Within HSE06 hybrid DFT, the (101) facet of VO2 (vanadium(IV) oxide) (I4/m) (8.1 Å film) is found to have a magnetic moment per atom of 0.3 Bohr magnetons per atom. The (100) facet of MoHfV2O8 (Cmm2) (9.8 Å film) was studied in r2SCAN meta-GGA, where its magnetic moment per atom equals 0.2 Bohr magnetons per atom. Within r2SCAN meta-GGA, HfTiV2O8 (Pm) is found to have a magnetic moment per atom of 0.2 Bohr magnetons per atom. Within TM, the (111) facet of fcc cobalt metal (10.0 Å film) is found to have a magnetic moment per atom of 1.7 Bohr magnetons per atom. The (11-20) surface of Co3Zn (R-3m) (7.5 Å film) was studied in DFT (PBEsol), where its magnetic moment per atom equals 1.2 Bohr magnetons per atom. The (100) surface of YFe2GeP (I4mm) (7.7 Å film) was studied in DFT (PBEsol), where its magnetic moment per atom equals 0.3 Bohr magnetons per atom. Within r2SCAN meta-GGA, a (10-11)-oriented film of In2Ti3 (about 8 Å thick ({411} on the underlying cubic axes), with Tl for the outermost In) is found to have a magnetic moment per atom of 0.7 Bohr magnetons per atom. Within r2SCAN+rVV10, the (100) facet of AgNiO2 (silver nickel oxide) (C2/m) (5.2 Å film) is found to have a magnetic moment per atom of 0.3 Bohr magnetons per atom. Within r2SCAN+D3(BJ)-ATM, the (100) facet of IrCs2ClBr5 (I4mm) (3.7 Å film) is found to have a magnetic moment per atom of 0.1 Bohr magnetons per atom. Within DFT-LDA, the (110) surface of PrAu2In (Fm-3m) (5.0 Å film) is found to have a magnetic moment per atom of 0.7 Bohr magnetons per atom. Within HSE06 hybrid DFT, the (110) facet of ZnCoY2 (P4/mmm) (9.6 Å film) is found to have a magnetic moment per atom of 0.2 Bohr magnetons per atom. A nanosheet of MnS2 (manganese disulphide) (P-3m1) (3 layers) was studied in DFT-LDA, where its magnetic moment per atom equals 0.8 Bohr magnetons per atom. Within r2SCAN meta-GGA, the (110) surface of Ti2CrCo (P4/mmm) (10.4 Å film) (remark: doubtful) is found to have a magnetic moment per atom of 0.6 Bohr magnetons per atom. The (010) facet of VCsSSe2 (P-1) (6.6 Å film) was studied in r2SCAN meta-GGA, where its magnetic moment per atom equals 0.0 Bohr magnetons per atom. Nb3Co2RuSi3 (Amm2) was studied in r2SCAN meta-GGA, where its magnetic moment per atom equals 0.2 Bohr magnetons per atom. Within HSE12s, the (100) surface of Ir3Co (Imm2) (4.0 Å film) is found to have a magnetic moment per atom of 1.1 Bohr magnetons per atom. Within DFT (PBEsol), RuBa2LiO6 (Fm-3m) is found to have a magnetic moment per atom of 0.0 Bohr magnetons per atom. Within DFT (PBEsol), the (110) facet of GaIrRuCr (F-43m) (8.4 Å film) (remark: not the ground state) is found to have a magnetic moment per atom of 0.5 Bohr magnetons per atom. Within BEEF-vdW, Pd3Co4Fe (Pm) is found to have a magnetic moment per atom of 1.4 Bohr magnetons per atom. CrFrSe2 (R3m) was studied in rMGGAC, where its magnetic moment per atom equals 0.8 Bohr magnetons per atom. CoNi3Au2Cu2N2 (Fmmm) was studied in r2SCAN meta-GGA, where its magnetic moment per atom equals 0.2 Bohr magnetons per atom. The (100) surface of V2TiMoO8 (Cmm2) (9.7 Å film) was studied in HSE06 hybrid DFT, where its magnetic moment per atom equals 0.2 Bohr magnetons per atom. Within HSE06 hybrid DFT, the (001) facet of AgDyTe2 (P-42_1m) (4.7 Å film) is found to have a magnetic moment per atom of 1.2 Bohr magnetons per atom. Within r2SCAN+rVV10, Cu2NiCoMoNb3 (Pmm2) is found to have a magnetic moment per atom of 0.1 Bohr magnetons per atom.